Calculated properties

Within r2SCAN+rVV10, a full inhibitor layer of aniline (bound by aniline → C6H6N* + H*, opening a bond of the surface) on dried amorphous SiO2 surface exposing strained Si sites (free OH density 1.4 nm⁻²) (lateral cell area 1.45 nm², 1.4 molecules per square nanometre) (remark: one more molecule would fit; one patch of a glass that a learned potential made; sensitive to the site; the slab has a lower form) is found to have a mean interatomic distance of the N-Si bonds to the surface of 1.72 angstrom, a mean qB of the largest adsorbed fragment of each molecule of -0.76 e and a change in surface dipole moment per simulation cell from the uninhibited surface (positive when its positive end faces outward) of 0.21 e Å.